DFT results

| formula | space group | method | result |
|---|---|---|---|
| ferroelectric thiourea (CH₄N₂S) | - | r2SCAN+rVV10 | mean Bader charge (C) 0.99 e; mean Bader charge (H) 0.47 e; mean Bader charge (N) -1.31 e; mean Bader charge (S) -0.23 e |
| Zr₂Fe₃Ge | P6₃/mmc, #194 | r2SCAN | mean Bader charge (Zr) 1.34 e; mean Bader charge (Fe) -0.54 e; mean Bader charge (Ge) -1.07 e |